First-principles data

With rev-vdW-DF2, we obtain for atomic O adsorbed on Ru(0001) precovered with 1.3 cod per nm² (1.59 nm² cell, cod: 1,5-cyclooctadiene) a shortest O-Ru distance (adsorbate O, surface Ru) of 2.00 angstrom.